Simulation summary

- aluminium nitride (AlN), defect pair of Zn replacing Al and a N-site vacancy, charge -1, spin 1/2, about Cs symmetry, nucleus: Al with 3 N at 1.88 to 1.91 Å, with the most spin: DD-PBE0 on HSE06 geometries (remark: the sign means little, as η is near 1) quadrupole coupling eQVzz/h of ²⁷Al 5.59 MHz
- theta-aluminium oxide, defect pair of an Al-site vacancy and interstitial H, charge -1, spin 1/2, on the Al site with 4 O at a mean 1.77 Å, about Cs symmetry, nucleus: Al with 4 O at 1.73 to 1.79 Å, 3.19 Å from the atom with the most spin: DD-PBE0 on HSE06 geometries (remark: the sign means little, as η is near 1) quadrupole coupling eQVzz/h of ²⁷Al -5.16 MHz